{"compound": "C16H14S2", "space_group": "P-1, no. 2", "method": "DFT (r2SCAN)", "electronic band gap at the r2SCAN level without SOC [eV]": 3.29}
{"compound": "Cs2US2Br4", "space_group": "C2/m, no. 12", "method": "DFT (r2SCAN)", "electronic band gap at the r2SCAN level without SOC [eV]": 1.37}
{"compound": "BaZnCl4", "space_group": "Pnna, no. 52", "method": "DFT (r2SCAN)", "electronic band gap at the r2SCAN level without SOC [eV]": 5.42}
{"compound": "Cs3RbMg2Pb2", "space_group": "Pm, no. 6", "method": "DFT (r2SCAN)", "electronic band gap at the r2SCAN level without SOC [eV]": 0.33}
{"compound": "CaTe2", "space_group": "I4/mcm, no. 140", "method": "DFT (r2SCAN)", "electronic band gap at the r2SCAN level without SOC [eV]": 0.32}
{"compound": "CsHSO4", "space_group": "P21/c", "method": "DFT (r2SCAN)", "electronic band gap at the r2SCAN level without SOC [eV]": 6.28}
{"compound": "Cs3SrMg2Cl9", "space_group": "P-3m1, no. 164", "method": "DFT (r2SCAN)", "electronic band gap at the r2SCAN level without SOC [eV]": 5.81}
{"compound": "Ag7Nb(SO4)6", "space_group": "R-3, no. 148", "method": "DFT (r2SCAN)", "electronic band gap at the r2SCAN level without SOC [eV]": 1.88}
{"compound": "Sr(SeH)Br", "space_group": "C2/m, no. 12", "method": "DFT (r2SCAN)", "electronic band gap at the r2SCAN level without SOC [eV]": 3.83}
{"compound": "C21H16O", "space_group": "P-1", "method": "DFT (r2SCAN)", "electronic band gap at the r2SCAN level without SOC [eV]": 2.81}
{"compound": "barium tungstate (BaWO4)", "space_group": "P21/m, no. 11", "method": "DFT (r2SCAN)", "electronic band gap at the r2SCAN level without SOC [eV]": 2.91}
{"compound": "SrCaLaSbO6", "space_group": "Pc, no. 7", "method": "DFT (r2SCAN)", "electronic band gap at the r2SCAN level without SOC [eV]": 4.66}
{"compound": "Fr2RaP2O6", "space_group": "R-3m, no. 166", "method": "DFT (r2SCAN)", "electronic band gap at the r2SCAN level without SOC [eV]": 4.65}
{"compound": "C4H9N", "space_group": "P21/c, no. 14", "method": "DFT (r2SCAN)", "electronic band gap at the r2SCAN level without SOC [eV]": 4.58}
{"compound": "RbPbRhF6", "space_group": "Imma, no. 74", "method": "DFT (r2SCAN)", "electronic band gap at the r2SCAN level without SOC [eV]": 1.35}
{"compound": "AuNbS3", "space_group": "P21/m, no. 11", "method": "DFT (r2SCAN)", "electronic band gap at the r2SCAN level without SOC [eV]": 0.17}